DFT results

Formula & Space group & Theory & Result \\
\hline
Mg2HgZnS4 & I-42m & r2SCAN & Vzz(Mg) 0.151 ×10²¹ V/m²; asymmetry parameter η of the Mg EFG tensor 0.00; Mg quadrupolar coupling constant CQ (absolute value) 0.728 MHz; highest nuclear quadrupole resonance frequency of magnesium 0.218 MHz; Vzz(Zn) -0.77 ×10²¹ V/m²; asymmetry parameter η of the Zn EFG tensor 0.00 \\
nickel copper antimonide (Ni5CuSb2) & I4/mmm, #139 & r2SCAN & Sb quadrupolar coupling constant CQ (absolute value) 37.0 MHz; highest nuclear quadrupole resonance frequency of antimony 10.1 MHz \\